Calculated properties

SCAN predicts that pseudobrookite Sc2TiO5 (remark: doubtful: it includes the strain energy of another functional's geometry) has a heat of formation of -3.73 eV/atom.
LDA (VWN) predicts that Ru4IrNi2 [No. 156] has a density of states within about 0.4 eV of the Fermi energy of 1.156 states/eV per atom.
r2SCAN predicts that In substituting for Cd (site 2 of 3) in Cd3Zn4Te7 [P1] (1 in 6) has a lattice parameter along the a axis of 4.446 Å, a length of lattice vector b of 7.726 Å, a lattice constant c of 13.55 Å, an average of the 4 shortest interatomic distances from the doping site of 2.948 Å and a change in average atomic volume of 1.341 %.
rMS-RPBEl gives the (110) surface of Ti2Ag3 [P4/nmm] (9.4 Å film) a theoretical band gap of 0.00 eV.
PBEsol gives MgLaNO [No. 29] a mean atomic volume of 15.5 Å3/atom.
r2SCAN+SOC gives La4RuAu [No. 15] (remark: doubtful: it includes the strain energy of another functional's geometry) a heat of formation of -0.47 eV/atom.
HSE06 predicts that Rb3ScF6 [No. 225] has a mean atomic volume of 20.3 Å3/atom.
LDA gives Si substituting for Ga (Si_Ga) in GaBPAs [No. 160] (under -1.2% of biaxial strain in the (0001) plane (on the ordered crystal's own axes), 1 in 7) a theoretical largest eigenvalue gap in the neighborhood of the Fermi level of 0.500 eV and a theoretical energy gap between occupied and unoccupied states of 0.000 eV.
r2SCAN gives Ba3TaNbTiO9 [No. 156] a density of states within about 0.4 eV of the Fermi energy of 0.246 states/eV per atom and a mixing enthalpy with respect to P-3m1 Ba3Ta2TiO9 and P-3m1 Ba3Nb2TiO9 of -3.437 meV atom⁻¹.
PBEsol predicts that the neutral O self-interstitial (O_i) in BaIr2O6 [No. 162] (27-atom cell) has a density of states within about 0.4 eV of the Fermi energy of 0.626 states/eV per atom.
r2SCAN+D3(BJ) gives HfZr3S6Se2 [P2/m] a heat of formation of -1.80 eV/atom.
r2SCAN gives V4AuAsN2 [No. 187] a density of states within about 0.2 eV of the Fermi energy of 0.765 states/eV per atom.
WC gives a (100)-oriented surface of Co2PtNi4 [No. 44] (5.1 Å film) (remark: doubtful: it includes the strain energy of another functional's geometry) a surface formation energy of 2.85 J m⁻².
r2SCAN predicts that a free-standing 2D crystal of Hf2ZrS4Se2 has a conduction band minimum below the vacuum level of 5.08 eV.
r2SCAN+SOC predicts that a (10-10)-oriented surface of ScPt3Al2 [No. 194] (3.7 Å film) has a density of states within about 0.2 eV of the Fermi energy of 0.604 states/eV per atom.
HSE03 gives In substituting for Al (In_Al) (site 1 of 3) in Cu4ZnAl3 [No. 51] (1 in 12) a density of states within about 0.4 eV of the Fermi energy of 0.186 states/eV per atom.